First-principles data

Formula & Symmetry & Case & Method & Remark & Top optical phonon [cm⁻¹] \\
\hline
HfIn2MgO6 & R3 & -4.5% uniaxial deformation along [11-20] & SevenNet-l3i5 (machine-learned potential) & without LO-TO splitting & 651 \\
Ca2RhGaN & P4/mmm & - & PET-OMat-S (machine-learned potential) & without LO-TO splitting & 738 \\
CuCsFr2F6 & Fm-3m & cell parameters taken from Fr2CsAgF6 & PBEsol & without LO-TO splitting & 441 \\
RhNaRb2I4Br2 & C2/m & under 2 GPa & r2SCAN & without LO-TO splitting & 266 \\
Al3InP2Sb2 & P-4m2 & - & r2SCAN & without LO-TO splitting & 390 \\
CrInO2 & R-3m & (11-20) in-plane biaxial strain of +1.5% & MACE-MPA-0 (machine-learned potential) & without LO-TO splitting & 552 \\
Ni2In-type CaH2 & P63/mmc & started as Cmcm & PBEsol & without LO-TO splitting & 1152 \\
W3MoS5Se3 & P3m1 & +1.6% uniaxial strain along [11-20], other dimensions held & GFN1-xTB (tight binding) & doubtful: it relaxed to a cell whose proportions differ from the given one's by over 8%; without LO-TO splitting & 419 \\
ScK2RbCl6 & R-3 & +0.5% uniaxial deformation along [11-20] & r2SCAN & without LO-TO splitting & 282 \\
SnCa2GeSe4 & P2/m & (001) in-plane biaxial strain of -2.25% & LDA & without LO-TO splitting & 241 \\
chalcopyrite AlAgSe2 & - & +2% uniaxial deformation along [100] & PBEsol & without LO-TO splitting & 353 \\
Mg2Pb2SSe3 & P3m1 & on the lattice of Mg2Cd2SSe3 & r2SCAN & without LO-TO splitting & 360 \\
AgSO3 & P21/m & - & PBEsol & without LO-TO splitting & 1094 \\
TiMn2Mg2 & I4/mmm & - & r2SCAN & doubtful; without LO-TO splitting & 270 \\
PbAs2Te4 & R-3m & cell parameters taken from GeAs2Te4 & r2SCAN+rVV10 & without LO-TO splitting & 204 \\
Pt2Mo-type Ni2Mo & - & (001) in-plane biaxial strain of -3% & PBEsol & without LO-TO splitting & 288 \\
Mg7CaO8 & P3m1 & - & r2SCAN & without LO-TO splitting & 590 \\
Ni6CuNb & Cmmm & (001) in-plane biaxial strain of -3% & PBEsol & without LO-TO splitting & 311 \\
LaGeN2F & Cmcm & -1.6% uniaxial deformation along [100] & PBEsol & without LO-TO splitting & 956 \\
AgLaO & P4/nmm & - & r2SCAN & without LO-TO splitting & 439 \\
Li2GeMoN4 & I-4 & - & r2SCAN & without LO-TO splitting & 927 \\
Hg3La2Sr & P4/mmm & - & PET-MAD-S 1.6 (machine-learned potential) & without LO-TO splitting & 114 \\
CsHO & Cmc21 & - & PBEsol & without LO-TO splitting & 3293 \\
Sb4S5Te & C2/m & - & PBEsol & without LO-TO splitting & 335 \\
SeO2 & Pmc21 & under uniaxial strain of +3% in the [010] direction, other dimensions fixed & PET-OMAD-S+D3(BJ) (machine-learned potential) & without LO-TO splitting & 889 \\
Cu2Ni & P-3m1 & +0.75% uniaxial deformation along [11-20] & MEAM (force field) & without LO-TO splitting & 240 \\
Pt2Si & Fm-3m & - & r2SCAN & without LO-TO splitting & 329 \\
Ru3Cr5 & P4/mmm & - & r2SCAN & without LO-TO splitting & 336 \\
BaSr2Ga3Sn3H3 & R3 & - & PBEsol & without LO-TO splitting & 1190 \\
SnNi3 & I4/mmm & (110) in-plane biaxial strain of -3% & HSE06 & without LO-TO splitting & 269 \\
ScNbO4 & C2/m & +2.4% biaxial strain in the (001) plane & r2SCAN & without LO-TO splitting & 856 \\
Si4GeSn3 & P2 & +2.4% uniaxial deformation along [001] & PET-MAD-S 1.6 (machine-learned potential) & without LO-TO splitting & 417 \\